Computed values

crystal  case  method  remark  ground-state partial charge on Ni from Bader analysis [e]  Bader charge of Ni with the core hole (hole charge included) [e]
bare (010) surface of NiSi (space group Pnma, b < a and b < c)  surface Ni atom (bonded to 4 Si, and to Cl of the adsorbate; 0.2 Å above the adsorbate-free surface's top heavy atom) beside reacted SiMeCl3 (split into CH3Cl2Si (on Ni and Si) and Cl (on Si)), at a coverage of 0.89/nm²  r2SCAN on r2SCAN+rVV10 geometries  the thin slab distorts; the surface is metastable, as it has a lower form; other products may be lower  -0.38  0.00